Calculated properties

Calculations on In$_2$Al$_2$GaP$_4$As [#44] with LMBJ (remark: doubtful) yield a m$_e$* of 0.44 m_e.

Calculations on K incorporated on the Sr sublattice (8-fold site) in Sr$_3$IrO$_6$ [#14] (1 in every 12 substituted) with r2SCAN (remark: not the ground state) yield a unit-cell parameter a of 5.845 Å, a cell length b of 6.037 Å, a c-axis length of 10.15 Å, an avg. dopant–NN distance (8 neighbors) of 2.857 Å and a volumetric strain based on volume per atom of 0.352 %.

With SevenNet-l3i5 (machine-learned potential), we obtain for Li substituting for Ti in TiCr2 [Fd-3m] (1 in 8) a substitutional energy of 1.25 eV.

Calculations on Ti$_3$C$_2$N [#12] with TM yield a near-Fermi-level density of states (DOS, window half-width ≈ 0.4 eV) of 0.260 states/eV per atom.

With rVV10, we obtain for a neutral Cl interstitial in InSbCl6 [P312] (24-atom cell, from the pure elements) a formation enthalpy of 1.04 eV.

Calculations on Sr$_2$RuCuO$_6$(1 0 0) [#87] (d$_{slab}$ = 10.5 Å) with r2SCAN yield a near-Fermi-level density of states (DOS, window half-width ≈ 0.2 eV) of 0.213 states/eV per atom, an electron spin polarization in an energy window around E$_F$ of 42.76 % and a maximum atom-resolved spin moment of 1.587 Bohr magnetons.

With HSEsol, we obtain for Ba$_3$Ti$_2$O$_6$ [#139] a near-Fermi-level density of states (DOS, window half-width ≈ 0.4 eV) of 0.234 states/eV per atom.

With r2SCAN+rVV10, we obtain for Pb incorporated on the Sc sublattice in Y$_2$ScAlO$_6$ [#148] (1 in every 4 substituted) (remark: doubtful: it includes the strain energy of another functional's geometry) a substitutional energy of 9.13 eV.